Calculated properties

Formula	Symmetry	Case	Theory	Volume per atom [Å3/atom]
SrPdBr6	#148	+1% uniaxial strain along [1-100]	DFT-LDA	27.7